According to HSE06, Pt on Si's site in 3C-SiC (space group F-43m) (in its lowest form at each charge) (remark: not checked against measurements) has a lowest diagonal component of the elastic dipole tensor in its principal axes, for charge state +1 and a Fermi level at the valence band edge (positive if it swells the crystal) of 6.3 eV, an intermediate principal value of the elastic dipole tensor (positive = expansive) for charge state +1, Fermi level at the VBM of 6.3 eV and a maximum principal elastic dipole, charge +1, E_F − E_VBM = 0 (positive for expansion) of 12.7 eV.